Cu2CdSnTe4 in I-42m, Sr substituting for Cd, 1 in 4 by GGA-PBEsol (remark: doubtful) → computed largest gap near E$_F$ 0.250 eV
high-pressure clinoenstatite (MgSiO$_3$) in C2/c by r²SCAN+D3(BJ) → computed largest gap near E$_F$ 5.590 eV, computed E$_{gap}$ (HOMO-LUMO) 5.590 eV; vs measured: MgSiO3 (enstatite, Pbca): band gap = 8.8 eV (300 K, normal-incidence specular reflectance)